First-principles data

r2SCAN run on CdGa2 (I4/mmm) finished: cell volume per atom = 19.3 Å³ per atom